Simulation summary

1. surface reaction H2O2_ads → OOH_ads + H_ads on Rh(111) with 9.9 × 10¹⁴ cm⁻² of preadsorbed CO, slab area 1.01 × 10⁻¹⁴ cm² per cell: harmonic transition-state theory on optB88-vdW//rev-vdW-DF2 (remark: the same calculation in rev-vdW-DF2 missed its lab check on clean surfaces' barriers) log10 k_f(200 °C) in s⁻¹ 3.4, log10 k_f(300 °C) in s⁻¹ 5.0, log10 k_f(400 °C) in s⁻¹ 6.2, log10(reaction probability per collision from the gas) at 300 °C, site blocking by the layer ignored -5.7
2. the reaction CH3CH(CH3)OH* → CH3C(CH3)OH* + H* on Mo(110) precovered with 5.3 I per nm², 1.12 nm² cell: harmonic transition-state theory on r²SCAN+rVV10//rev-vdW-DF2 (remark: the same calculation in rev-vdW-DF2 missed its lab check on clean surfaces' barriers; the layer rearranges into a higher form than its reference, and a lower one may exist; may be too fast, as any rise to the separated fragments isn't counted) log10 k_f(200 °C) in s⁻¹ -4.2, log10 k_f(300 °C) in s⁻¹ -1.3, log10 k_f(400 °C) in s⁻¹ 0.7, log10(reaction probability per collision from the gas) at 300 °C, site blocking by the layer ignored -11.0
3. reaction Ir(hfac)(CO)2* → Ir(hfac)(CO)* + CO* on Ir(111) precovered with 6.2 CH3 per nm², 1.61 nm² cell, hfac: hexafluoroacetylacetonate: harmonic transition-state theory on RPBE//rev-vdW-DF2 (remark: may be too fast, as any rise to the separated fragments isn't counted; the reactant is unbound in this method, so this means little) log10 k_f(200 °C) in s⁻¹ 10.1, log10 k_f(300 °C) in s⁻¹ 10.6, log10 k_f(400 °C) in s⁻¹ 11.0
4. surface reaction HCOOH_ads → CHOH_ads + O_ads on Ru(10-15) with 5.9 × 10¹⁴ cm⁻² of preadsorbed C2H5, slab area 1.35 × 10⁻¹⁴ cm² per cell: harmonic transition-state theory on optB88-vdW//rev-vdW-DF2 (remark: the same calculation in rev-vdW-DF2 missed its lab check on clean surfaces' barriers; the layer rearranges into a higher form than its reference, and a lower one may exist; the layer has a lower arrangement that the search missed; the search may have missed a lower arrangement of the layer) log10 k_f(200 °C) in s⁻¹ 1.6, log10 k_f(300 °C) in s⁻¹ 3.5, log10 k_f(400 °C) in s⁻¹ 4.8